DFT results

Ag3RhCl6 (R3) by an optimally tuned hybrid with spin-orbit coupling → calculated band gap 3.9 eV
Cs2Li2GeO4 (P-1) by r²SCAN → calculated band gap 4.4 eV
PbThLaSb (R3m, rhombohedral) by r²SCAN → volume 35 Å^3/atom
YKTe$_{2}$ (R-3m, rhombohedral) by r2SCAN+rVV10 → volume 35 Å^3/atom
UThSb$_{2}$ (P4/mmm, tetragonal) by r²SCAN → formation energy from the elements -0.9 eV atom⁻¹
Co$_{2}$NbB (Cmcm, orthorhombic) by r²SCAN → volume 11 Å^3/atom
Y6Ag4Hg3O14 (P63/m) by r²SCAN → formation energy from the elements -2.3 eV atom⁻¹
AlSr$_{2}$AsO$_{6}$ (Fm-3m, cubic) by evGW0 from r2SCAN → evGW0 direct band gap 4.58 eV
(001)-oriented silicon surface with 2 F and 1 O as extra atoms (structure no. 158006) by PBEsol → ΔE vs. initial structure -2.16 eV
CoFeYGe$_{2}$ (I-4m2, tetragonal) by r²SCAN → magnetization M 0.0 μB/atom
SrBr$_{2}$ (strontium dibromide) (Pbca, orthorhombic) by an estimate of Eu²⁺'s light (r2SCAN+U ΔSCF and a learned potential's force constants) → estimated Eu²⁺ Stokes shift 0.14 eV, est. emission FWHM (Eu²⁺, 300 K) 143 meV
defect chalcopyrite CdAl2Te4 (I-4) by HSE06+D3 → formation energy from the elements -0.5 eV atom⁻¹
CdPbTeO$_{6}$ (P312, trigonal) by r2SCAN+rVV10 → volume 13 Å^3/atom
AgYTe$_{2}$ (P-42$_{1}$m, tetragonal) by r2SCAN+rVV10 → volume 29 Å^3/atom
Au(111)-supported Au$_{3}$Ag at 150 °C under a pressure of 100 Pa by PBE → E$_{exch}$ with layer 2 (minimum) -0.19 eV, O + H activation energy E$_{a}$ 0.77 eV, OH + H reaction barrier 0.39 eV, cleaning time (log10 of the value in seconds) 5.86
negatively charged NV center in cubic SiC strained by (+2%, +2%, −2%) by ΔSCF r2SCAN with transition dipole from the orbitals → radiative lifetime 98.7 ns